First-principles data

When a Ga atom (neighbours O at 1.84, 1.88, 1.95 and 1.97 Å; H at 1.80 Å; nearest metal Ga at 2.76 Å; 1.8 Å from the defect) at interstitial H (charge -1; as H on metal; nearest metals Ga at 1.8 Å, In at 2.0 Å, In at 2.1 Å, Ga at 3.0 Å and Ga at 3.6 Å) in a-In-Ga-O (cation ratio In:Ga = 1:2) is calculated with r2SCAN ΔSCF (remark: not checked against measurements; a learned potential made the glass; usually not the lowest form at this charge; without the cell's charged background, about 0.2 eV higher per unit of positive charge), the core-level Ga 2p binding-energy shift (relative to its element's mean in the defect-free film) is 0.03 eV.